CaNiGa<sub>4</sub>(001) surface (space group Pmma), thickness t = 20.5 Å
functional: HSE06
remark: doubtful: it includes the strain energy of another functional's geometry
surface energy: 0.65 J/m²

HfNbMnCo(110) surface (space group F-43m), thickness t = 8.7 Å
functional: PBEsol
net moment: 0.10 μB per atom

Ag6Al (space group R-3), (11-20) surface, 11.3 Å film
functional: LDA
remark: doubtful: it includes the strain energy of another functional's geometry
surface energy: 1.33 J/m²

WC-type tungsten mononitride, Rh<sub>W</sub>, 1 of 18 replaced
functional: r2SCAN
substitution energy: -0.33 eV

MgTi<sub>2</sub>C (space group R-3m), neutral Mg<sub>Ti</sub>, 28-atom supercell
functional: r2SCAN
mean outward shift of the defect site's first shell of neighbours: 0.070 Å
largest shift of a host atom: 0.070 Å

Ca<sub>5</sub>P<sub>3</sub>H (space group P6<sub>3</sub>/mcm), neutral Ar<sub>i</sub>, 36-atom host supercell, chemical potentials taken from the elemental phases
functional: LDA
remark: doubtful: it includes the strain energy of another functional's geometry
defect formation energy: 2.77 eV

NaFeGe2O6 (space group C2/c)
functional: HSE06
remark: not the ground state
shortest distance between two atoms: 1.725 Å

LiCaBi(100) surface (space group Pnma), thickness t = 11.5 Å
functional: HSE06
electron affinity: 2.80 eV

K<sub>3</sub>Sb<sub>2</sub>(110) surface (space group C2/c), thickness t = 12.9 Å
functional: PBEsol
surface energy: 0.22 J/m²

RhSn2 (space group Fm-3m), (111) surface, 10.9 Å film
functional: MACE-MPA-0 (machine-learned potential)
surface energy: 0.70 J/m²

Ti<sub>3</sub>V(110) surface (space group Cmcm), thickness t = 10.8 Å
functional: HSE06
calculated band gap: 0.00 eV

hR24-tungsten triboride, Al<sub>B</sub>, 1 of 24 replaced
functional: LDA
density of states within about 0.4 eV of the Fermi level: 0.115 states/eV per atom

FeNiTe (space group P-3m1)
functional: rVV10
energy of formation: -0.05 eV per atom

SnTe (tin(II) telluride) (space group Pnma), freestanding sheet, N = 2 layers
functional: HSE06
ionization potential: 4.24 eV

PdAgSn<sub>2</sub>, (11-20)-oriented film, around 10 Å in thickness
functional: HSEsol
calculated band gap: 0.00 eV

CrRh<sub>8</sub>, (100)-oriented film, slab thickness ca. 8 Å, Miller indices {110} in the underlying cubic lattice, Au substitution at the outermost Rh positions
functional: PBEsol
density of states within about 0.2 eV of the Fermi level: 1.064 states/eV per atom
spin polarisation near the Fermi level: 11.07 %
largest spin moment on one atom: 0.607 μB